r2SCAN+SOC run on Nb3Ti13 (Amm2), molybdenum on the titanium site (Mo_Ti) (site 1 of 7), 1 of 26 replaced (remark: doubtful: it includes the strain energy of another functional's geometry) finished: substitution energy E_sub = -0.18 eV
r²SCAN run on Sn2Ga3FeSc3 (10-10) (P-62m), 12.0 Å thick layer finished: electronic DOS in a window of about ±0.2 eV centered on the Fermi energy = 0.477 states/eV per atom
HSE06 run on NiHfGe (F-43m) finished: electron band mass = 0.47 m_e
optPBE-vdW run on Ti3ZrMg4O12 (P-1) (remark: doubtful: it includes the strain energy of another functional's geometry) finished: formation energy from the elements = -3.17 eV per atom
MACE-MPA-0 (machine-learned potential) run on ordered NiGe0.5Si0.5 (Pmc2_1) finished: K0 = 148 GPa
r2SCAN+SOC run on PdAgCu4Sn2 (Pm), neutral Sn-on-Cu antisite (site 1 of 4), 32-atom cell, from the pure elements (remark: doubtful: it includes the strain energy of another functional's geometry) finished: energy of formation = 0.86 eV
r²SCAN run on CoCuS2 (11-20) (R-3m), 11.6 Å thick layer finished: surface energy σ = 0.83 J m⁻²
PBEsol run on Pt4Co (C2/m), aluminum on the platinum site (Al_Pt), 1 of 24 replaced finished: electronic DOS in a window of about ±0.4 eV centered on the Fermi energy = 1.219 states/eV per atom, spin polarization around the Fermi energy = -28.15 %, net spin magnetisation per cell = 16.11 Bohr magnetons, largest atomic spin magnetic moment = 1.977 Bohr magnetons
SCAN+rVV10 run on FePt8, (100) film, about 8 Å thick ({110} on the underlying cubic axes), with Ag for the outermost Pt finished: electronic DOS in a window of about ±0.2 eV centered on the Fermi energy = 0.549 states/eV per atom, spin polarization around the Fermi energy = -17.57 %, largest atomic spin magnetic moment = 3.487 Bohr magnetons
LDA run on VZnO3 (0 1 0) (Cmcm), 20.3 Å thick layer finished: largest atomic spin magnetic moment = 1.121 Bohr magnetons
HISS run on ReZnF6 (11-20) (R-3), 5.2 Å thick layer finished: computed VBM–CBM gap = 4.63 eV
HSE06 run on TaTiC (R3m), hafnium on the tantalum site (Hf_Ta) (site 1 of 2), 1 of 8 replaced finished: substitution energy E_sub = -0.03 eV
rev-vdW-DF2 run on Fe2SSe (P4mm), Br substituting for S, 1 in 8 finished: electronic DOS in a window of about ±0.4 eV centered on the Fermi energy = 1.188 states/eV per atom, spin polarization around the Fermi energy = -12.84 %, net spin magnetisation per cell = 43.71 Bohr magnetons, largest atomic spin magnetic moment = 2.748 Bohr magnetons
optB86b-vdW run on ZrZn2F8 (0 0 1) (C2/m), 12.8 Å thick layer finished: computed minimum direct band gap = 4.802 eV
r²SCAN run on Ti7WSi5Ge3 (Pm), neutral titanium-site vacancy (V_Ti) (site 3 of 7), 32-atom supercell finished: electronic DOS in a window of about ±0.4 eV centered on the Fermi energy = 0.561 states/eV per atom
r²SCAN run on ordered Cs0.75Na0.25Te (0 1 0) (Immm), 16.1 Å thick layer finished: work function φ = 3.50 eV
HSE06+D3(BJ) run on Ga2Te2S3 (C2/m) finished: computed VBM–CBM gap = 1.10 eV
LDA run on MnTiO4 (P2/c) (remark: not the ground state; doubtful: it includes the strain energy of another functional's geometry) finished: formation energy from the elements = -2.70 eV per atom
HSE06 run on PbSn2Te3 (Immm) finished: computed minimum direct band gap = 0.491 eV
r²SCAN run on GaIr2Sr2Si (P4mm), neutral iridium antisite on the gallium site (Ir_Ga), 24-atom supercell finished: avg. 1NN radial relaxation around the defect (+ outward, − inward) = -0.049 Å, max. displacement of host atoms = 0.114 Å
PBEsol run on InAuZr (P6_3/mmc), neutral indium-site vacancy (V_In), 36-atom supercell, elemental reference states finished: energy of formation = 1.13 eV
PBEsol run on Sc3SiSe2 (C2/c) (remark: without LO-TO splitting) finished: highest Γ-point phonon frequency = 352 1/cm
r²SCAN run on MoCr2W2ZrN6 (P312) finished: electronic DOS in a window of about ±0.4 eV centered on the Fermi energy = 0.543 states/eV per atom
r2SCAN+D3(BJ) run on OsOCl2 (Immm), sheet, 2 layers finished: electronic DOS in a window of about ±0.2 eV centered on the Fermi energy = 0.216 states/eV per atom